{"formula": "Pb4CdS2Te3", "sg": "Cm", "xc": "r²SCAN", "mean distance from S to its 5 nearest neighbours [Å]": 2.962}